{"formula": "PdCo", "sg": "P-3m1", "case": "-1% biaxial strain in the (0001) plane", "xc": "MEAM (force field)", "remark": "not the ground state", "strain-induced change in total energy [meV/atom]": 2.976, "average in-plane normal stress (+ tensile, − compressive) [GPa]": -3.755}
{"formula": "hcp Pd", "sg": "P6₃/mmc, hexagonal", "xc": "PBEsol", "min. optical phonon freq. at Γ (imag. as negative) [cm-1]": 72.66}